| compound | system | theory | remark | ΔE$_{removal}$ at the most favorable site found, with any ligands drawn from the surface [eV] |
|---|---|---|---|---|
| initially bare Rh(111), after adsorbing 16.1 O per nm² | removal of one surface atom as Rh(g), 0.75 nm² cell | RPBE//r2SCAN+rVV10 | not checked against measurements; an upper bound; its electronic state is in doubt; r2SCAN+rVV10's magnetism here may be an artefact | 5.48 |